PBEsol predicts that the band of the Si-O stretch of OH bonded to Si (mixed with the motion of the slab's own bonds; the lower in wavenumber of 2 such; one mode per cell) at the reacting site after the step O-SiMe3* + AlMe2(OiPr) → O-AlMe(OiPr)* + SiMe4 (earlier: SiMe3(NMe2) binds at O-H and loses NMe2 as HNMe2) on α-cristobalite SiO₂(101) slab bearing 4.9 single silanols (≡Si-OH) per square nanometer of surface (lateral cell size 1.6 nm²) (remark: not checked against measurements; the product may have lower forms) has an infrared intensity (per cell, field normal to the surface) of 48 km/mol.

rev-vdW-DF2 gives the band of the umbrella of CH3 bonded to N (6 modes per cell) at the reacting site after the step O-H* + Hf(NMe2)4 → O-Hf(NMe2)3* + HNMe2 on OH/H-terminated Ge(100)-(2×1) (one of each per dimer, all OH on the same side of the dimer row) (lateral cell size 1.3 nm²) (remark: not checked against measurements; the product may have lower forms) an infrared intensity (per cell, field normal to the surface) of 1.8 km/mol.

PBEsol gives the band of the scissor of CH2 bonded to C and three Mo (one mode per cell) at the reacting site after the step Et* → CH2=CH2* + H* (earlier: Et is adsorbed alone) on adsorbate-free Mo(110) (lateral cell size 1.1 nm²) (remark: not checked against measurements; the product may have lower forms) an infrared intensity (per cell, field normal to the surface) of 2.0 km/mol.

PBEsol gives the band of the antisymmetric deformation of GeH3 bonded to Si (mixed with the antisymmetric deformation of GeH3 bonded to Ge; 2 modes per cell) at the reacting site after the step Ge2H6(g) → GeH3* + GeH3* (at two bonded surface atoms (bare Si and bare Ge)) on H/Si(110) (H-capped everywhere but the reacting site) (lateral cell size 1.3 nm²) (remark: not checked against measurements; the product may have lower forms; rough, from few k-points) an infrared intensity (per cell, summed over both in-plane directions) of 75 km/mol.